Simulation summary

GaSc2InO6 (R3)
functional: HSE06 hybrid DFT
remark: doubtful: it includes the strain energy of another functional's geometry
formation energy referenced to the R3 phases of GaIn3O6 and GaSc3O6: 9.069 meV atom⁻¹

GaScIn2O6 (R3, #146)
functional: HSE06 hybrid DFT
remark: doubtful: it includes the strain energy of another functional's geometry
formation energy referenced to the R3 phases of GaIn3O6 and GaSc3O6: 4.719 meV atom⁻¹